Simulation summary

the gas-phase dissociative ionization e⁻ + ZnEt(vinyl) → ZnEt⁺ + C2H3 + 2 e⁻ was studied in CCSD(T)//ωB97X-D3(BJ) (remark: not checked against measurements), where its thermodynamic threshold (T = 0 K) equals 10.48 eV.